Computed values

Ag$_4$Al$_3$ (space group #71), (100) surface plane, 7.6 Å thick | HSE06 (remark: doubtful: it includes the strain energy of another functional's geometry) | surface energy per unit area: 1.0 J/m^2
Au$_2$BaSn$_2$ (space group #129), (100) surface plane, 4.8 Å thick | vdW-DF3-opt2 (remark: doubtful) | N(E) within ~0.2 eV of E$_F$: 0.554 states/eV per atom